{"formula": "cubic ordered Mg₀.₂₅Zn₀.₇₅Se", "sg": "P-43m", "case": "point defect Te_Se, 1/16 substitution", "xc": "SevenNet-l3i5 (machine-learned potential)", "substitutional energy [eV]": 0.66}
{"formula": "cubic Ag₇Sn", "sg": "Fm-3m", "case": "point defect Ge_Sn, 1/4 substitution", "xc": "rev-vdW-DF2", "remark": "doubtful: it includes the strain energy of another functional's geometry", "substitutional energy [eV]": 0.17}
{"formula": "La2YSb2", "sg": "P4/mbm", "case": "Si substituting for Sb, 1 in 16", "xc": "DFT-HSE06", "substitutional energy [eV]": 1.08}
{"formula": "tetragonal SrRh₂SiGe", "sg": "I4mm", "case": "point defect As_Ge, 1/5 substitution", "xc": "DFT-r2SCAN", "substitutional energy [eV]": -0.22}
{"formula": "tetragonal LaAuZn₂In", "sg": "I-4m2", "case": "point defect Mg_In, 1/5 substitution", "xc": "DFT-r2SCAN", "substitutional energy [eV]": 0.37}
{"formula": "triclinic Pb₂Ti₃O₈", "sg": "P-1", "case": "point defect Sb_Pb, 1/4 substitution", "xc": "PET-OMat-S (machine-learned potential)", "substitutional energy [eV]": 0.72}
{"formula": "hexagonal Ti₂Sn", "sg": "P6₃/mmc", "case": "point defect Ag_Sn, 1/12 substitution", "xc": "DFT-PBEsol", "remark": "doubtful", "substitutional energy [eV]": 1.58}
{"formula": "tetragonal Cu₉Al₂Ge", "sg": "P4/mmm", "case": "point defect Sb_Ge, 1/4 substitution", "xc": "vdW-DF2", "substitutional energy [eV]": 0.38}
{"formula": "triclinic Cd₃Hg₃Se₂Te₄", "sg": "P1", "case": "point defect Bi_Te (4-fold site), 1/8 substitution", "xc": "BLYP", "remark": "doubtful: it includes the strain energy of another functional's geometry", "substitutional energy [eV]": 1.08}
{"formula": "tetragonal Sc₁₂ZnIn₃", "sg": "P4/mmm", "case": "point defect Pb_In (site 2 of 2), 1/6 substitution", "xc": "r2SCAN+rVV10", "substitutional energy [eV]": 0.01}
{"formula": "orthorhombic Ca₂RhPt₃Si₄", "sg": "C222", "case": "point defect Ge_Si (site 3 of 3), 1/12 substitution", "xc": "PET-OMat-S (machine-learned potential)", "substitutional energy [eV]": 0.44}
{"formula": "orthorhombic SrCu₂O₃", "sg": "Cmmm", "case": "point defect Ce_Sr, 1/6 substitution", "xc": "DFT-PBEsol", "substitutional energy [eV]": -2.01}
{"formula": "orthorhombic Sc₃Cu₂Ga₃", "sg": "Cmcm", "case": "point defect Lu_Sc (next to 4 Cu, 7 Ga and 4 Sc), 1/18 substitution", "xc": "DFT-HSE06", "substitutional energy [eV]": 0.03}
{"formula": "cubic Pt₆CuSb", "sg": "Fm-3m", "case": "point defect In_Sb, 1/4 substitution", "xc": "PET-MAD-S 1.6 (machine-learned potential)", "substitutional energy [eV]": -0.96}
{"formula": "zinc-blende Si₀.₅Ge₀.₅", "sg": "F-43m", "case": "point defect Ru_Si, 1/16 substitution", "xc": "DFT-HSE06", "remark": "doubtful: it includes the strain energy of another functional's geometry", "substitutional energy [eV]": 1.34}
{"formula": "orthorhombic B₃P₂As", "sg": "Pmm2", "case": "point defect Ge_B (site 2 of 4), 1/12 substitution", "xc": "MACE-MPA-0+D3(BJ) (machine-learned potential)", "substitutional energy [eV]": 2.04}
{"formula": "D03 triiron aluminide", "case": "point defect Ga_Al, 1/8 substitution", "xc": "PET-OMat-S (machine-learned potential)", "substitutional energy [eV]": 0.39}
{"formula": "Nb3CN2", "sg": "P-6m2", "case": "F substituting for N (site 2 of 3), 1 in 16", "xc": "DFT-PBEsol", "substitutional energy [eV]": 0.57}
{"formula": "α-strontium metasilicate", "case": "point defect Sc_Sr (site 1 of 2), 1/6 substitution", "xc": "MACE-MPA-0 (machine-learned potential)", "substitutional energy [eV]": 1.11}
{"formula": "monoclinic Ba₆IrO₂", "sg": "C2/m", "case": "point defect La_Ba (next to 3 O), 1/18 substitution", "xc": "PET-OMat-S (machine-learned potential)", "substitutional energy [eV]": -0.95}
{"formula": "AlB2-type hafnium diboride", "case": "point defect Cr_Hf, 1/8 substitution", "xc": "PET-OMat-S (machine-learned potential)", "substitutional energy [eV]": 2.65}
{"formula": "orthorhombic Sn₇Ge₂Si₅", "sg": "Imm2", "case": "point defect Al_Sn (site 6 of 7), 1/14 substitution", "xc": "r2SCAN+SOC", "remark": "doubtful: it includes the strain energy of another functional's geometry", "substitutional energy [eV]": -0.09}
{"formula": "ScBi4SbTe9", "sg": "Cm", "case": "Ge substituting for Bi (site 3 of 4), 1 in 12", "xc": "rVV10", "substitutional energy [eV]": 0.58}
{"formula": "monoclinic hafnium trisulfide (HfS₃)", "sg": "P2₁/m", "case": "point defect Nb_Hf, 1/12 substitution", "xc": "rev-vdW-DF2", "remark": "doubtful", "substitutional energy [eV]": 1.88}
{"formula": "HfTiGaC", "sg": "P-3m1", "case": "B substituting for C (next to 6 Ti), 1 in 8", "xc": "DFT-PBEsol", "substitutional energy [eV]": 1.27}
{"formula": "tetragonal ordered Cd₀.₅Zn₀.₅O", "sg": "I-42d", "case": "point defect Al_Zn, 1/8 substitution", "xc": "DFT-HSE06", "remark": "doubtful: it includes the strain energy of another functional's geometry", "substitutional energy [eV]": -3.74}
{"formula": "tetragonal CrPd₉Au₂", "sg": "P4/mmm", "case": "point defect In_Au, 1/4 substitution", "xc": "DFT-r2SCAN", "remark": "not the ground state; doubtful", "substitutional energy [eV]": -1.65}
{"formula": "orthorhombic ordered Cd₀.₂Hg₀.₆Zn₀.₂Se", "sg": "Imm2", "case": "point defect As_Se (site 4 of 5), 1/15 substitution", "xc": "DFT-PBEsol", "substitutional energy [eV]": 1.54}
{"formula": "L12 NbRu₃", "sg": "Pm-3m", "case": "point defect Al_Ru, 1/24 substitution", "xc": "DFT (LDA)", "remark": "doubtful: it includes the strain energy of another functional's geometry", "substitutional energy [eV]": -1.03}
{"formula": "BeCd4Te5", "sg": "I-4", "case": "Tl substituting for Cd, 1 in 12", "xc": "DFT-PBEsol", "substitutional energy [eV]": 1.11}
{"formula": "orthorhombic BaO₈Cl₂", "sg": "Fddd", "case": "point defect F_O (2-fold site), 1/32 substitution", "xc": "DFT-HSE06", "substitutional energy [eV]": 0.07}
{"formula": "tetragonal Ca₂Ni₃As₄", "sg": "P4mm", "case": "point defect Ge_As (5-fold site), 1/16 substitution", "xc": "r2SCAN+SOC", "remark": "doubtful: it includes the strain energy of another functional's geometry", "substitutional energy [eV]": 0.55}